Computed values

Within r2SCAN, Ag4Mg3Ca [#123] is found to have a states at the Fermi level of 0.35 per eV per atom.